DFT-r2SCAN run on titanium tantalum vanadium nitride TiTa2V3N6 [P3m1], in the unit cell of TiTa2Nb3N6 finished: magnetic moment = 0.08 μB per atom
r2SCAN+rVV10 run on CdNiSnSe4 [I-4] (remark: not the ground state) finished: magnetic moment = 0.29 μB per atom
PBEsol+SOC run on Sc3TiIn4 intermetallic [I4/mmm] finished: magnetic moment = 0.18 μB per atom
SCAN run on rhenium iron boride ReFeB2 [Amm2], in the unit cell of MnFeB2 finished: magnetic moment = 0.46 μB per atom
DFT-PBEsol run on SrRu3Ga2 [P6/mmm] finished: magnetic moment = 0.35 μB per atom
DFT-PBEsol run on YMn2Sn2 intermetallic [Fmmm] finished: magnetic moment = 0.91 μB per atom
HISS run on CrWPt10 intermetallic [I4/mmm] (remark: doubtful) finished: magnetic moment = 0.38 μB per atom
LDA+U run on TlCoCl3 [P63/mmc], -0.8% biaxial strain in the (10-10) plane finished: magnetic moment = 0.60 μB per atom